Task: estimate the r2SCAN meta-GGA result for YIn(BO3)2 (R-3, No. 148).
Answer: net magnetization 0.0 μB per atom

Q: What does r2SCAN meta-GGA give for Ti5NbC3 (C2/m, No. 12)?
A: The net magnetization is 0.0 μB per atom.

Task: estimate the r2SCAN meta-GGA result for Mn3Co4Ge (I4/mmm, No. 139).
Answer: net magnetization 1.6 μB per atom

Q: What does r2SCAN meta-GGA give for AuZnAl (F-43m, No. 216)?
A: The net magnetization is 0.0 μB per atom.

Task: estimate the r2SCAN+rVV10 result for V5Se8 (C2/m, No. 12).
Answer: net magnetization 0.7 μB per atom

Task: estimate the r2SCAN meta-GGA result for Mg2TaN3 (Cmc21, No. 36).
Answer: net magnetization 0.0 μB per atom

Q: What does r2SCAN meta-GGA give for 211 MAX phase Ta2AlC?
A: The net magnetization is 0.0 μB per atom.

Task: estimate the r2SCAN meta-GGA result for Nb5Al (Cmmm).
Answer: net magnetization 0.0 μB per atom

Task: estimate the r2SCAN meta-GGA result for MgNi2Sn (Fm-3m).
Answer: net magnetization 0.0 μB per atom

Task: estimate the r2SCAN meta-GGA result for Na2Cd3Cl8 (R-3m).
Answer: net magnetization 0.0 μB per atom

Q: What does r2SCAN meta-GGA give for MgBe2Te3 (Cmc21, No. 36)?
A: The net magnetization is 0.0 μB per atom.

Q: What does r2SCAN meta-GGA give for zinc-blende GeSi (F-43m)?
A: The net magnetization is 0.0 μB per atom.

Task: estimate the r2SCAN meta-GGA result for ThGe2 (Cmcm).
Answer: net magnetization 0.0 μB per atom

Q: What does r2SCAN meta-GGA give for Ba2MgAsP (Cmc21, No. 36)?
A: The net magnetization is 0.0 μB per atom.

Q: What does r2SCAN meta-GGA give for CaZn2 (Imma, No. 74)?
A: The net magnetization is 0.0 μB per atom.

Q: What does r2SCAN meta-GGA give for CaPt4Ga2 (I4/mmm, No. 139)?
A: The net magnetization is 0.0 μB per atom.

Q: What does r2SCAN meta-GGA give for Mn6GeSi (P-6m2, No. 187)?
A: The net magnetization is 0.6 μB per atom.

Q: What does r2SCAN meta-GGA give for BaMgO2 (P3121, No. 152)?
A: The net magnetization is 0.0 μB per atom.

Task: estimate the GGA-PBEsol result for SrTa2Sb2O9 (Fmm2, No. 42).
Answer: net magnetization 0.0 μB per atom

Q: What does r2SCAN+U give for NiTeO4 (P21/c, No. 14)?
A: The net magnetization is 0.0 μB per atom.

Q: What does r2SCAN meta-GGA give for Y2Cr2C3 (C2/m)?
A: The net magnetization is 0.0 μB per atom.

Q: What does r2SCAN meta-GGA give for β-quartz-type aluminium arsenate?
A: The net magnetization is 0.0 μB per atom.

Task: estimate the r2SCAN meta-GGA result for Ba2TiS4 (Pnma, No. 62).
Answer: net magnetization 0.0 μB per atom

Task: estimate the r2SCAN meta-GGA result for ZrNiGe (Pnma).
Answer: net magnetization 0.0 μB per atom